Computed values

We ran r²SCAN on one H atom captured by the Si monovacancy in NbSi2 (niobium disilicide) (P6222) (hydrogen with 1 Si and 1 Nb in its coordination shell) and found that its energy quantum of the softest of the three localised hydrogen vibrations with the host held fixed is 79 meV, its H vibrational energy ħω (middle of three modes, frozen host lattice) is 140 meV and its energy of the highest of the three local vibrational modes of H in a frozen host lattice is 152 meV.